DFT results

Nb2Ti2BiSb (I4mm) | PBEsol | elastic constant C33: 214.2 GPa | elastic constant C44: 3.97 GPa | VRH Poisson's ratio: 0.414
Ni12AlSb3 (P4/mmm) | PBEsol | elastic constant C33: 277.5 GPa | elastic constant C44: 101.5 GPa | VRH Poisson's ratio: 0.309 | aggregate compressional wave velocity VP: 5.735 km/s | transverse elastic wave velocity in the polycrystal: 3.013 km/s | θD^el: 437.6 K
Cd1 Cl3 Na1 (No. 148), in the NaCdBr₃ lattice | PBEsol | elastic constant C33: 14.02 GPa | elastic constant C44: 2.98 GPa | VRH Poisson's ratio: 0.269 | aggregate compressional wave velocity VP: 2.438 km/s | transverse elastic wave velocity in the polycrystal: 1.370 km/s | θD^el: 148.2 K
Cd2 Mg1 S5 Sn2 (No. 166) | PBEsol | elastic constant C33: 109.7 GPa | elastic constant C44: 36.67 GPa | VRH Poisson's ratio: 0.309 | aggregate compressional wave velocity VP: 4.732 km/s | transverse elastic wave velocity in the polycrystal: 2.487 km/s | θD^el: 300.8 K
Lu2 S2 Te1 (No. 164) | PBEsol | elastic constant C33: 104.3 GPa | elastic constant C44: 42.72 GPa | VRH Poisson's ratio: 0.339 | aggregate compressional wave velocity VP: 3.746 km/s | transverse elastic wave velocity in the polycrystal: 1.849 km/s | θD^el: 213.1 K
Ba1 F1 Lu1 Te2 (No. 123) | HSE06 | elastic constant C33: 137.1 GPa | elastic constant C44: 18.42 GPa | VRH Poisson's ratio: 0.252 | aggregate compressional wave velocity VP: 3.741 km/s | transverse elastic wave velocity in the polycrystal: 2.155 km/s | θD^el: 227.4 K
Ag1 Cd1 Ni2 Sc4 (No. 166), in the Sc₄AgNi₂Zn lattice | PBEsol | elastic constant C33: 173.1 GPa | elastic constant C44: 31.43 GPa | VRH Poisson's ratio: 0.371 | aggregate compressional wave velocity VP: 5.130 km/s | transverse elastic wave velocity in the polycrystal: 2.321 km/s | θD^el: 303.4 K
Ir3Pt4Cu (P4/mmm) | PBEsol | elastic constant C33: 382.8 GPa | elastic constant C44: 148.4 GPa | VRH Poisson's ratio: 0.323 | aggregate compressional wave velocity VP: 4.705 km/s | transverse elastic wave velocity in the polycrystal: 2.408 km/s | θD^el: 331.3 K
Ir7 La3 Pd2 (No. 166) | PBEsol | elastic constant C33: 327.4 GPa | elastic constant C44: 61.85 GPa | VRH Poisson's ratio: 0.360 | aggregate compressional wave velocity VP: 4.343 km/s | transverse elastic wave velocity in the polycrystal: 2.034 km/s | θD^el: 259.7 K
As1 Ga3 N2 (No. 155) | rVV10 | elastic constant C33: 21.16 GPa | elastic constant C44: 1.20 GPa | VRH Poisson's ratio: 0.319
ZrSi2 (P6222) | r2SCAN | elastic constant C33: 365.4 GPa | elastic constant C44: 87.24 GPa | VRH Poisson's ratio: 0.193 | aggregate compressional wave velocity VP: 7.491 km/s | transverse elastic wave velocity in the polycrystal: 4.621 km/s | θD^el: 594.7 K; vs expt.: ZrSi2 (Cmcm): Poisson's ratio 0.22, Debye temperature 678 K
Cd4ZnGaN2 (P-6m2), on the lattice of Co4ZnGaN2 | r2SCAN | elastic constant C33: 843.8 GPa | elastic constant C44: 205.0 GPa | VRH Poisson's ratio: 0.438